{"compound": "low-density amorphous structure of InGaZnO4 at 4.75 grams per cubic centimetre", "system": "O atom (bonded to 1 Ga and 3 Zn; 3.88 Å from the defect) at an O vacancy (charge +2; the missing O was bonded to 1 In, 1 Ga and 1 Zn; nearest metals Zn at 1.9 Å, In at 2.2 Å, Ga at 2.5 Å, Ga at 3.2 Å and Ga at 3.3 Å)", "method": "r2SCAN meta-GGA", "remark": "such values missed their lab check; a learned potential made the glass", "oxygen-17 quadrupolar coupling C_Q [MHz]": 2.22, "EFG asymmetry parameter η": 0.80}